crystal & space group & theory & result \\
\hline
strontium iodide & Pca2$_{1}$, No. 29 & r²SCAN+rVV10 & net spin moment 0.00 Bohr magnetons per atom \\
BaZr$_{2}$SnO$_{6}$ & R3m, No. 160 & a fit to the RPA's screening (on r²SCAN's bands) & inverse screening length μ 1.39 Å⁻¹ \\
Th2RuN3 & Immm & r2SCAN & r2SCAN electron-phonon resistivity at 300 K in the lowest-resistivity direction 6.47 uOhm cm; maximum-to-minimum directional resistivity ratio from the r²SCAN functional 43.65; r2SCAN electron-phonon resistivity at 77 K in the Ziman approximation 1.60 uOhm cm; phonon-limited TCR at 300 K 0.42 % per K; electron transport lifetime τ$_{tr}$ at 300 K (Drude model, r2SCAN) 16.4 fs; ħω_p (r²SCAN) 4.45 eV \\
BaSr$_{2}$Sb$_{2}$ & P$\bar{3}$m1, No. 164 & HSE06 & calculated direct gap E$_{g}$^dir 2.13 eV \\
AlB2-type niobium diboride & - & PBEsol & electrical resistivity of a square nanowire 8 nm wide at 300 K 15.7 uOhm cm \\
Hg$_{2}$TeO$_{4}$ & C2/c, No. 15 & r²SCAN+rVV10 & formation energy -0.74 eV per atom \\
CaYCo$_{4}$B$_{4}$ & P4/mmm, No. 123 & r2SCAN & net spin moment 0.00 Bohr magnetons per atom \\
NaBa$_{2}$Nb$_{3}$O$_{10}$ & I$\bar{4}$m2, No. 119 & r2SCAN & formation energy -3.02 eV per atom \\
ZrTiSn & P6$_{3}$/mmc, No. 194 & r2SCAN & formation energy -0.48 eV per atom \\
lead bromide iodide & Pnma, No. 62 & r²SCAN+rVV10 & ω$_{max}$(Γ) without LO-TO splitting 135 cm⁻¹; dominant Raman peak position (120–400 cm⁻¹ window) 125 cm⁻¹; scattering efficiency S of the strongest band at Raman shifts from 120 to 400 cm⁻¹ 834.5 10⁻⁹ per cm and steradian; total Raman scattering efficiency in the 120–400 cm⁻¹ range (excluding LO modes) 948.6 10⁻⁹ per cm and steradian; integrated intensity of the strongest Raman peak between 120 and 400 cm⁻¹ relative to the whole spectrum 12 % \\
PtBe$_{2}$ & I4/mmm, No. 139 & r2SCAN & mass density 10.31 g/cm³; energy above the convex hull of competing phases 325 meV/atom; cohesive energy 4.76 eV per atom; density of states at the Fermi level 0.21 per eV per atom \\
Li$_{3}$InN$_{2}$ & Ia$\bar{3}$, No. 206 & HSE06 & formation energy -0.34 eV per atom \\
CsCl-type ScRu & - & anisotropic Eliashberg theory in PBEsol & T$_{c}$ obtained by solving the anisotropic Eliashberg equations 0.5 K \\
KNaAl$_{2}$Te$_{4}$ & I422, No. 97 & r²SCAN+rVV10 & formation energy -0.88 eV per atom \\
Ti$_{2}$Nb$_{2}$CN$_{3}$ & R$\bar{3}$m, No. 166 & r2SCAN & cell volume per atom 10.3 Å^3/atom \\
KAlS$_{2}$ & Pna2$_{1}$, No. 33 & r2SCAN & formation energy -1.46 eV per atom \\